{"formula": "2H-AuAlO2", "sg": "P63/mmc", "xc": "r2SCAN", "density ρ [g/cm3]": 9.794, "average distance from each atom to its closest neighbor [Å]": 2.101, "length of lattice vector a [Å]": 2.841, "cell parameter along the c axis [Å]": 12.41, "average distance from Au to its 12 nearest neighbors [Å]": 2.768}
{"formula": "chalcopyrite copper aluminium ditelluride", "xc": "r2SCAN", "average electron effective mass [m0]": 0.14}
{"formula": "HfZrFeNi", "sg": "Amm2", "xc": "r2SCAN+rVV10", "N(E) within ~0.4 eV of E_F [states/eV per atom]": 0.811}
{"formula": "TaPd₂Ni", "sg": "I4/mmm", "xc": "EAM (force field)", "remark": "doubtful: it relaxed to a cell whose proportions differ from the given one's by over 8%", "mean atomic volume [A^3/atom]": 14.7}
{"formula": "ordered Cs₀.₅K₀.₅NbN₂", "sg": "F4̄3m", "xc": "SCAN", "computed band-gap energy [eV]": 2.10}
{"formula": "ordered Cs₀.₅Na₀.₅ZnAs", "sg": "P4mm", "xc": "HSE06", "formation energy [eV/atom]": -0.49}
{"formula": "ordered Zr₂Si₀.₅Ge₀.₅", "sg": "P4/nbm", "case": "1:1 superlattice", "xc": "PBEsol", "formation energy [eV/atom]": -0.83}
{"formula": "Y₃ZnN", "sg": "Pm3̄m", "xc": "r2SCAN-L", "N(E) within ~0.4 eV of E_F [states/eV per atom]": 0.786}
{"formula": "Hf₃Al", "sg": "Pmmn", "xc": "LDA", "remark": "doubtful: it includes the strain energy of another functional's geometry", "formation energy [eV/atom]": -0.20}
{"formula": "WRh2", "sg": "Cmcm", "xc": "PBEsol", "N(E) within ~0.4 eV of E_F [states/eV per atom]": 0.717}
{"formula": "TiPtSi2", "sg": "Cmcm", "xc": "HSE06", "N(E) within ~0.4 eV of E_F [states/eV per atom]": 0.222}
{"formula": "LiMgIr₄Sn₄", "sg": "Pmm2", "case": "1:1 superlattice", "xc": "MACE-MPA-0 (machine-learned potential)", "bulk modulus B [GPa]": 119}